crystalline GeH4, P212121 molecular crystal, primitive cell of 4 formula units by rev-vdW-DF2 => density 1.830 g/cm³, shortest lattice constant 4.581 Å, middle lattice constant 7.408 Å, longest lattice constant 8.201 Å
wurtzite-type Ga0.75Sc0.25N with indium substituted on 12.5% of the cation sites, fully relaxed, single Ga30Sc12In6N48 SQS by r²SCAN+rVV10 => density 5.535 g/cm³, effective polar phonon frequency (perpendicular to c) 530 cm-1, effective polar phonon frequency (along c) 471 cm-1
wurtzite AlN with Lu on 16.7% of the cation sites, (0001) film at +2% biaxial strain, one quasi-random Al40Lu8N48 cell by r²SCAN+rVV10 => density 4.745 g/cm³, effective polar phonon frequency (perpendicular to c) 597 cm-1, effective polar phonon frequency (along c) 513 cm-1
CuAl2 in I4/mcm, randomly placed interstitial C atoms, 11.9 per 100 lattice sites by DFT (PBEsol) => density 4.43 g/cm³, volume change from the perfect crystal with as many sites (uncertain by 0.5 points or more) 5.2 %
tetragonal (P42/nmc) HfO2 with Ti on 6.25% of the cation sites, clamped to the polar phase's (111) plane at -1% biaxial strain, in its own lowest orientation, one quasi-random Hf30Ti2O64 cell by r²SCAN+rVV10 (remark: the tetragonal cell is distorted, and is tetragonal only on average) => density 10.155 g/cm³, effective polar phonon frequency 231 cm-1
Mo3Al in Pm-3n, randomly placed Mo vacancies, 6.2 per 100 lattice sites, or 8% of the Mo sites by DFT (PBEsol) => density 8.31 g/cm³, volume change from the perfect crystal with as many sites (uncertain by 0.5 points or more) -1.7 %
Ti in P63/mmc, H atoms dispersed at random in the lattice interstices, 12.0 for every 100 atomic sites of the perfect crystal by DFT (PBEsol) => density 4.71 g/cm³, volume change from the perfect crystal with as many sites (uncertain by 0.5 points or more) 1.1 %
layer-doped t-ZrO2 (P42/nmc, Y cation fraction 12.5%, adjacent cation planes parallel to the polar phase's ac plane filled in succession, charge compensated by vacancies on 3.12% of the O sublattice), fully relaxed Zr28Y4O62 supercell by r²SCAN+rVV10 (remark: the tetragonal cell is distorted, and is tetragonal only on average) => density 5.959 g/cm³, effective polar phonon frequency 250 cm-1
RhAl in Pm-3m, randomly placed interstitial C atoms, 6.1 per 100 lattice sites by DFT (PBEsol) (remark: a cell changed shape, which a film might not allow) => density 7.92 g/cm³, volume change from the perfect crystal with as many sites (uncertain by 0.5 points or more) 5.1 %
CoAl in Pm-3m, Co randomly substituted for Al, starting from ferromagnetic order, with defects on 24% of aluminum positions, or 11.8 out of 100 sites in the crystal by DFT (PBEsol) => density 7.01 g/cm³, volume change from the perfect crystal with as many sites (uncertain by 0.5 points or more) -1.4 %
t-Hf0.5Zr0.5O2:Gd (P42/nmc) with 6.25% Gd on the cation sublattice and 1.56% charge-compensating V_O on the O sublattice, lattice-matched to the polar phase's (001) plane under +1% biaxial strain, own minimum-energy orientation, cation disorder from a single Hf15Zr15Gd2O63 SQS by r²SCAN+rVV10 (remark: the tetragonal cell is distorted, and is tetragonal only on average) => density 8.076 g/cm³, effective polar phonon frequency 244 cm-1
CoSi in P213, randomly placed Ge atoms on Si sites, 6.2 per 100 lattice sites, or 12% of the Si sites by DFT (PBEsol) => density 7.18 g/cm³, volume change from the perfect crystal with as many sites (uncertain by 0.5 points or more) 1.5 %
a-ZrSiO4, for a set of 5 structural models, each with 108 atoms by r²SCAN+rVV10 (remark: a learned potential made the glass) => density 3.84 g/cm³
RuAl in Pm-3m, anti-site disordering, degree of long-range order η = 0.51, 1 for perfect order, 0 for a random alloy by DFT (PBEsol) => density 7.80 g/cm³, volume change from the perfect crystal with as many sites (uncertain by 0.5 points or more) 3.4 %
solid Al(C4H14BN2)2H (C4H14BN2 has SMILES CN(C)[BH2-]N(C)C), molecular crystal, space group Pnn2, 2 formula units per primitive cell, an ordered model of a disordered crystal by rev-vdW-DF2 => density 1.052 g/cm³, shortest lattice constant 6.355 Å, middle lattice constant 10.052 Å, longest lattice constant 11.368 Å
monoclinic (P21/c) ZrO2 with Ag on 6.25% of the cation sites and compensating vacancies on 4.69% of the O sites, stress-free, one quasi-random Zr30Ag2O61 cell by r²SCAN+rVV10 => density 5.789 g/cm³, effective polar phonon frequency 346 cm-1
Al,Sc-codoped t-Hf0.5Zr0.5O2 (P42/nmc) with 6.25% Al and 6.25% Sc on the cation sublattice and 3.12% of O sites vacant for charge compensation, fully relaxed, single Hf14Zr14Al2Sc2O62 SQS by r²SCAN+rVV10 (remark: the tetragonal cell is distorted, and is tetragonal only on average) => density 7.713 g/cm³
t-Hf0.5Zr0.5O2:Y (P42/nmc) with 6.25% Y on the cation sublattice and 1.56% charge-compensating V_O on the O sublattice, lattice-matched to the polar phase's (111) plane under -2% biaxial strain, own minimum-energy orientation, cation disorder from a single Hf15Zr15Y2O63 SQS by r²SCAN+rVV10 (remark: the tetragonal cell is distorted, and is tetragonal only on average) => density 8.111 g/cm³, effective polar phonon frequency 242 cm-1
TiSi2 in Fddd, randomly placed B atoms on Si sites, 11.9 per 100 lattice sites, or 18% of the Si sites by DFT (PBEsol) => density 4.11 g/cm³, volume change from the perfect crystal with as many sites (uncertain by 0.5 points or more) -4.3 %
wurtzite AlN with Y on 16.7% of the cation sites, (0001) film at 0% biaxial strain, one quasi-random Al40Y8N48 cell by r²SCAN+rVV10 => density 3.731 g/cm³, effective polar phonon frequency (perpendicular to c) 600 cm-1, effective polar phonon frequency (along c) 520 cm-1
solid Sn(C5H10NS2)2(tBu)2 (C5H10NS2 has SMILES CC(C)N(C)C(=S)[S-]), molecular crystal, space group P2/c, 2 formula units per primitive cell by rev-vdW-DF2 => density 1.473 g/cm³, lattice constant along the unique axis 6.845 Å
TaN in P-6m2, randomly placed O atoms on N sites, 2.9 per 100 lattice sites, or 6% of the N sites by DFT (PBEsol) => density 15.2 g/cm³, volume change from the perfect crystal with as many sites (uncertain by 0.5 points or more) 0.1 %
amorphous Ir45Ta55 by DFT (r2SCAN) (remark: not checked against measurements; a learned potential made the glass) => density 18.39 g/cm³, rough bulk modulus 260 GPa
Ba-doped m-Hf0.5Zr0.5O2 (P21/c), 3.12 cat% Ba, with 1.56% compensating O vacancies, lattice-matched to the polar phase's (001) plane under +3% biaxial strain, own minimum-energy orientation, cation disorder from a single Zr16Hf15BaO63 SQS by r²SCAN+rVV10 => density 7.716 g/cm³, effective polar phonon frequency 331 cm-1
polar orthorhombic (Pca21) HfO2 with Mg on 3.12% of the cation sites and compensating vacancies on 1.56% of the O sites, (001) film at 0% biaxial strain, one quasi-random Hf31MgO63 cell by r²SCAN+rVV10 => density 10.293 g/cm³, effective polar phonon frequency 309 cm-1
HfO2 in the tetragonal P42/nmc phase with 12.5% gadolinium and 12.5% tantalum substitution on the cation sublattice, fully relaxed, single Hf24Gd4Ta4O64 SQS by r²SCAN+rVV10 (remark: the tetragonal cell is distorted, and is tetragonal only on average) => density 10.260 g/cm³, effective polar phonon frequency 214 cm-1
Lu-Ta co-doped m-Hf0.5Zr0.5O2 (P21/c), 6.25 cat% Lu and 6.25 cat% Ta, fully relaxed, single Hf14Zr14Lu2Ta2O64 SQS by r²SCAN+rVV10 => density 8.255 g/cm³, effective polar phonon frequency 343 cm-1
a-Ni2Al3, structure obtained by quenching the liquid by DFT (PBEsol) (remark: a learned potential made the glass) => density 4.99 g/cm³, volume change from the P-3m1 crystal with as many atoms (uncertain by 0.5 points or more) -1.8 %
wurtzite-type ZnO with cadmium substituted on 25% of the cation sites, (0001) growth plane, -2% biaxial strain, disorder represented by a single quasi-random Zn36Cd12O48 supercell by r²SCAN+rVV10 => density 6.219 g/cm³, effective polar phonon frequency (perpendicular to c) 392 cm-1, effective polar phonon frequency (along c) 389 cm-1
wurtzite-type Al0.67Sc0.33N doped with beryllium on 4.17% of the cation sites and oxygen on 4.17% of the anion sites, fully relaxed, single Al30Sc16Be2N46O2 SQS by r²SCAN+rVV10 => density 3.362 g/cm³, effective polar phonon frequency (perpendicular to c) 610 cm-1, effective polar phonon frequency (along c) 482 cm-1
ZrO2:Sn (18.8 cat%) in the monoclinic P21/c phase, fully relaxed, single Zr26Sn6O64 SQS by r²SCAN+rVV10 => density 6.049 g/cm³, effective polar phonon frequency 335 cm-1
wurtzite Zn0.67Mg0.33O with uncompensated vacancies on 4.17% of the O sites, stress-free, one quasi-random Zn32Mg16O46 cell by r²SCAN+rVV10 => density 4.852 g/cm³, effective polar phonon frequency (perpendicular to c) 430 cm-1, effective polar phonon frequency (along c) 400 cm-1